First-principles data

compound; case; functional; remark; result
GaN(0001) with 0.75 ML OH and 0.25 ML H₂O on the uppermost Ga atoms (ML per top Ga); reaction O-H* + Ti(NMe2)4 → O-Ti(NMe2)3* + HNMe2 (first ligand exchange), surface cell area 1.05 nm²; HSE06-D3(BJ)//r2SCAN+rVV10; "not checked against measurements; the polar slab has an unscreened field"; adsorption energy of the reactant before it reacts (negative values mean binding) -0.79 eV
Zn2SnO4 (P4122) with Hf on 6.25% of the Zn sites (1.5×10²¹ cm⁻³); periodic array of neutral dopants, site beside 6 O, at the undoped r2SCAN lattice, site symmetry 2, no spin-orbit coupling; LAK on r2SCAN geometries; "not checked against measurements; another form is close in energy, and other methods may prefer it"; Fermi energy EF above the conduction-band minimum (CBM) 1.828 eV
hexagonal MoTe₂; bismuth at the molybdenum position; DD-RSH-CAM; -; "nearest-neighbour Bi–Te distance, charge state +1 2.92 angstrom; off-center displacement of Bi (charge state +1) 0.14 angstrom; nearest-neighbour Bi–Te distance, charge state 0 2.95 angstrom; off-center displacement of Bi (charge state 0) 0.08 angstrom; nearest-neighbour Bi–Te distance, charge state -1 2.93 angstrom; off-center displacement of Bi (charge state -1) 0.30 angstrom"
gas-phase SiCl₂(CH₃)(N(CH₃)₂) + HCl ⟶ SiCl₃N(CH₃)₂ + CH₄; -; PW6B95-D3(BJ)//ωB97X-D3(BJ); the same calculation in ωB97M-V missed its lab check on activation energies; enthalpy of the singlet transition state relative to the separated reactants at 298 K 180.5 kJ mol⁻¹